First-principles data

compound	space group	system	functional	remark	result
HfO$_{2}$:Y (Pca2₁, 12.5% cation-site substitution, 3.12% of O sites vacant for charge balance)	-	(111) film at 0% biaxial strain, one quasi-random Hf28Y4O62 cell, uniform polarization reversal with the polar and spacer layers swapping roles	r2SCAN+rVV10	-	mean travel of the anions relative to the cations 0.479 Å; effective charge of an anion over its travel -1.96 e
hydroxylated monoclinic HfO2(-111), with 2.3 terminal OH and 2.3 bridging OH per nm²	-	adsorbed product of the step O-H* + VO(OiPr)3 → O-VO(OiPr)2* + iPrOH, coverage 0.76 per nm²	r2SCAN on r2SCAN+rVV10 geometries	the product may have lower forms	shift of the vacuum level by the adsorbate (relative to the adsorbate-free surface) -0.21 eV
the aqueous cleavage of the Zr-O bond of Zr(OH)3-OZr(OH)3 (a cluster model of ZrO2) by H3PO4	-	no further explicit waters, etchant at 1 mol/L, a path on which the metal first binds the new group	ωB97M-V/SMD//B3LYP-D4	this method missed its lab check; includes the metal's uptake of water; the metal may hold too few waters; forms with a further bridge, which can be much lower, were left out	electronic energy of the reactant complex relative to the separated reactants -82.2 kJ/mol; electronic energy of the first transition state relative to the separated reactants (Zr-O forms) -82.5 kJ/mol; electronic energy of the first intermediate relative to the separated reactants (with the bond whole and a new group other than water on the metal) -94.2 kJ/mol; electronic energy of the second transition state relative to the separated reactants (H transfer) -90.9 kJ/mol; electronic energy of the second intermediate relative to the separated reactants (with the bond whole and a new group other than water on the metal) -144.0 kJ/mol; electronic energy of the third transition state relative to the separated reactants (H transfer) -107.9 kJ/mol
ZrO$_{2}$($\bar{1}$11) (monoclinic, clean surface)	-	recoil ejection of O from the surface, kick 25° from the outward normal at a random open azimuth to the O atom, which has 2 O-Zr bonds to the surface and is outermost, 1.33 nm² cell at 0 K	r2SCAN+rVV10 on r2SCAN geometries	not checked against measurements	frozen-atom removal energy (to take neutral O far away with every atom frozen) 9.51 eV
luzonite-type Ga$_{0.75}$Al$_{0.25}$As	-	C interstitial (C$_{\mathrm{i}}$), an ordered alloy	DD-RSH-CAM	-	distance from the C atom to its nearest neighbour, As (charge +1) 1.79 Å; distance from the C atom to its nearest neighbour, As (charge 0) 1.84 Å; distance from the C atom to its nearest neighbour, As (charge -1) 1.90 Å; distance from the C atom to its nearest neighbour, Ga (charge -2) 1.96 Å
the reaction HCOOH* → COOH* + H* on Mo(110) precovered with 2.3 acac per nm²	-	1.75 nm² cell, acac: acetylacetonate	optB88-vdW//rev-vdW-DF2	not checked against measurements; the layer has a lower arrangement that the search missed	reaction energy (each species adsorbed separately) -0.25 eV
amorphous gallium zinc oxide with an atomic Ga:Zn ratio of 1:2	-	O atom (bonded to 1 Ga and 3 Zn; 2.97 Å from the defect) at an O vacancy (charge +2; the missing O was bonded to 1 Ga and 2 Zn; nearest metals Zn at 1.8 Å, Ga at 1.9 Å, Zn at 2.2 Å, Ga at 3.1 Å and Zn at 3.4 Å)	HSE06 on r2SCAN geometries	such values missed their lab check; a learned potential made the glass; includes a lasting rearrangement of the glass	quadrupole coupling C_Q of ¹⁷O 2.69 MHz
the transition state of the gas-phase ligand exchange Rh(Me-amd)(CO)2 + AlCl3 → RhCl(CO)2 + Al(Me-amd)Cl2	-	singlet path, step 2 of 2; Me-amd: N,N'-dimethylacetamidinate	ωB97X-D3(BJ)	-	Rh-N distance (bond that the reaction breaks) 2.17 Å; Rh-N Mayer bond order (bond that the reaction breaks) 0.26; Al-Cl distance (bond that the reaction breaks) 2.89 Å; Al-Cl Mayer bond order (bond that the reaction breaks) 0.22; Rh-Cl distance (bond that the reaction forms) 2.34 Å; Rh-Cl Mayer bond order (bond that the reaction forms) 0.63
H_i defect in amorphous In-Sn oxide, cation ratio In:Sn = 5:1	-	mean over samples	DD-PBE0	a learned potential made the glass; not checked against measurements; some of its traps are shallow in r2SCAN, and may ionise in a larger cell	transition level below conduction band (+1/-1, between each charge's most stable site) -0.83 eV
ZrB2	P6/mmm	Cd on Zr's site, rich limits set by the pure elements or spontaneous vacancies, ignoring other compounds	r2SCAN	not checked against measurements; may not be converged with the cell's size	solution energy (Zr-rich, Cd from bulk Cd) 5.59 eV; solution energy (B-rich, Cd from bulk Cd) 2.40 eV
W vacancy near the interface of a-HfO$_{2}$ on single-layer WSe$_{2}$	-	3.2 Å into the monolayer WSe2 from interface 2, at a site bonded to 6 Se	r2SCAN+rVV10	one site in one model; the same calculation in HSE06 missed its lab check	effective correlation energy U (charge +1) 0.36 eV
molybdenum phosphide	No. 187	Os impurity, rich limits set by the pure elements or spontaneous vacancies, ignoring other compounds	RPBE on r2SCAN geometries	not checked against measurements	equilibrium activation energy of diffusion as an interstitial, from its most stable site (Mo-rich) 6.16 eV; equilibrium activation energy of diffusion as an interstitial, from its most stable site (P-rich) 7.41 eV
LaF3(0001)	-	ligand transfer F* + AlH(CH3)2 → H* + AlF(CH3)2, which hands H to a top La atom (originally bonded to 9 F), 1.33 nm² cell	ωB97M-V//r2SCAN+rVV10	not checked against measurements; a ligand lies under the surface in that form	reaction energy (from the separated reactants to the separated products, in the surface's lowest form found) 0.39 eV
aqueous-phase [Ba(C$_{3}$H$_{3}$O$_{4}$)(H$_{2}$O)$_{8}$]+	-	capped square antiprismatic, singlet, ligand bound by 1 carboxyl O, protonated at carboxyl O; ligand, in any protonation state: malonate	ωB97M-V/SMD//B3LYP-D4 with no outer waters	-	HOMO energy -10.139 eV; LUMO energy (may be a diffuse state) 0.279 eV; continuum solvation energy -395.6 kJ/mol; dipole moment (about the center of mass) 20.59 D
amorphous 1:2:1 indium-gallium-zinc oxide	-	O atom (neighbours Ga at 1.93 Å (which has 4 O), Ga at 1.97 Å (4 O), In at 2.34 Å (5 O), In at 2.36 Å (6 O); 3.12 Å from the defect) at an O vacancy holding one H (charge 0; as H on metal; the missing O was bonded to 1 In, 1 Ga and 1 Zn; nearest metals Zn at 1.7 Å, Ga at 2.0 Å, In at 2.6 Å, Ga at 3.1 Å and Ga at 3.3 Å)	r2SCAN	not checked against measurements; a learned potential made the glass; it may ionize in a larger cell; this form is never the stable one in HSE06	isotropic ¹⁷O hyperfine coupling -46.3 MHz; principal ¹⁷O hyperfine value (smallest in size) -38.4 MHz; principal ¹⁷O hyperfine value (middle in size) -38.8 MHz; principal ¹⁷O hyperfine value (largest in size) -61.7 MHz
dissociation of adsorbed SiH$_{3}$CH$_{3}$ into SiH$_{2}$CH$_{3}$* and H* on Si-terminated CoSi$_{2}$(111) bearing 6.3 CH$_{2}$CHCH$_{2}$ per nm²	-	1.12 nm² cell	harmonic transition-state theory on RPBE//rev-vdW-DF2	the surface itself rearranges; the layer rearranges into a higher form than its reference, and a lower one may exist; the search may have missed a lower arrangement of the layer; no saddle was found on the path	log10 of the backward rate constant in s⁻¹ (300 °C, per site at unit coverages) 0.5
titanium aluminide	No. 123	L10 structure, in compression along [001], other stresses relaxed	PBEsol	-	true compressive stress (at 0.8% compressive strain) 0.89 GPa; true compressive stress (at 2% compressive strain) 2.10 GPa; true compressive stress (at 4% compressive strain) 3.76 GPa; true compressive stress (at 6% compressive strain) 5.45 GPa; true compressive stress (at 8% compressive strain) 7.11 GPa; true compressive stress (at 10% compressive strain) 8.60 GPa
SiO2 on Si(001) under 1.5% biaxial tension	-	Si atom (bonded to 3 Si at 2.36 to 2.49 Å; 2.1 Å from the defect's centre; 8.6 Å into the Si from the interface) at a Si vacancy (charge 0; 7.6 Å into the Si from the interface) in a stack	PBEsol ΔSCF on HSE06 geometries	atoms' shifts narrowly missed their lab check; one small model of the interface; the frozen core made Si's shifts 12% too large in test molecules	core-level Si 2p binding-energy shift (relative to the mean line inside the Si without the defect) -0.02 eV; initial-state part of the Si 2p shift (relative to the mean line inside the Si without the defect) 0.45 eV; final-state (screening) part of the Si 2p shift (relative to the mean line inside the Si without the defect) -0.47 eV
reaction Rh(cod)(Cp)* → Rh(cyclo[CCHCHCHCH])(cod)* + H* on Rh(211) precovered with 7.9 O per nm²	-	1.78 nm² cell, cod: 1,5-cyclooctadiene	rev-vdW-DF2	this method missed its lab check on clean surfaces' barriers; the surface itself rearranges; the layer rearranges into a higher form than its reference, and a lower one may exist; an adsorbate's ring lies on the surface, and has nearly left its metal	activation barrier from the adsorbed reactant 1.12 eV
reaction Mo((CH3)3CN)2(N(CH3)2)2* → Mo(CH3C(CH2)(CH3)N)((CH3)3CN)(N(CH3)2)2* + H* on Si-terminated tetragonal MoSi2(112) precovered with 4.8 H per nm²	-	1.65 nm² cell	harmonic transition-state theory on rev-vdW-DF2	this method missed its lab check on clean surfaces' barriers; may be too fast, as any rise to the separated fragments isn't counted	log10 of the forward rate constant in s⁻¹ (200 °C) -4.5; log10 of the forward rate constant in s⁻¹ (300 °C) -1.5; log10 of the forward rate constant in s⁻¹ (400 °C) 0.7; log10 of the reaction probability per collision from the gas (300 °C, if the layer doesn't block it) -1.2
the transition state of the gas-phase protolysis MnCp2 + CH3C(O)OH → Mn(CH3C(O)O)Cp + CpH	-	sextet path	ωB97X-D3(BJ)	-	H-C distance (forming bond) 1.36 Å; H-C Mayer bond order (forming bond) 0.48
reaction Hf(N(CH3)2)(NH2)(Cp)* → Hf(NH2)(Cp)* + N(CH3)2* on Hf/N-terminated HfN(100)	-	-	optB88-vdW//rev-vdW-DF2	the same calculation in rev-vdW-DF2 missed its lab check	activation barrier from the adsorbed reactant 1.07 eV
interstitial O$_{2}$ molecule in amorphous In-Ga-Zn oxide (In:Ga:Zn = 1:1:2)	-	at a site beside a void where it rests at charge 0 as a triplet O2 molecule, with O bonded to no metal, and O bonded to no metal	HSE06 (relaxed in HSE06)	a learned potential made the glass; not checked against measurements, and a related check on crystals missed; one site in one model; includes a lasting rearrangement of the glass	effective correlation energy U 0.12 eV
alpha-quartz germanium dioxide	-	O-site vacancy adjacent to a substitutional P impurity at the Ge site (V$_{\mathrm{O}}$–P$_{\mathrm{Ge}}$), charge -1, C1 symmetry, local vibrational mode: the 2nd highest of 7, mainly a stretch of O-P	RPBE at r2SCAN's lattice	its lab check passed, but had no case like this	harmonic wavenumber 999 cm-1